Calculated properties

With HSE06 ΔSCF on r2SCAN geometries, we obtain for a Ga atom (neighbours O at 1.83, 1.87, 1.97, 1.99 and 2.03 Å; nearest metal Ga at 2.92 Å; 2.38 Å from the defect) at interstitial H (charge +1; as a hydroxyl; nearest metals Ga at 2.3 Å, Ga at 2.4 Å, Ga at 2.5 Å, Ga at 2.6 Å and Ga at 3.4 Å) in amorphous Ga-Zn-O with Ga:Zn = 5:1 (remark: not checked against measurements; a learned potential made the glass; includes a lasting rearrangement of the glass; without the cell's charged background, about 0.2 eV higher per unit of positive charge) a ΔEB(Ga 2p) with respect to the pristine-film Ga average of 0.19 eV.